Computed values

gaseous Sn(CH2SiMe3)Cl3⁺, doublet, cation of: trichloro(trimethylsilylmethyl)tin
functional: ωB97X-D3(BJ)
remark: the ion is at best metastable
r(Sn-C) (center to ligand): 2.139 Å
shortest distance from the central tin atom to a ligand chlorine atom: 2.261 Å
max. central atom-ligand distance d(Sn-Cl): 2.300 Å
narrowest C–Sn–Cl angle: 104 °
maximum C-Sn-Cl angle: 113 °
smallest angle subtended at tin by two bonded chlorine atoms: 108 °

gaseous SnMeCl2, name: dichloro(methyl)tin
functional: ωB97X-D3(BJ)
Sn-C internuclear distance: 2.152 Å
r(Sn-Cl) (center to ligand): 2.334 Å
angle between the Sn–C and Sn–Cl bonds: 106 °
Cl-Sn-Cl bond angle: 105 °

gaseous SnMe2(NH2), name: amidodimethyltin
functional: ωB97X-D3(BJ)
r(Sn-C) (center to ligand): 2.155 Å
Sn-N internuclear distance: 2.042 Å
C-Sn-C bond angle: 110 °
angle between the Sn–C and Sn–N bonds: 103 °

gaseous SnMeBr⁻, doublet, anion of: bromo(methyl)tin
functional: ωB97X-D3(BJ)
Sn-C internuclear distance: 2.220 Å
Sn-Br internuclear distance: 2.666 Å
angle between the Sn–Br and Sn–C bonds: 92 °